Simulation summary

Y$_{3}$Si$_{6}$N$_{11}$ [P4bm]; DFT-PBEsol; calculated smallest direct gap 3.034 eV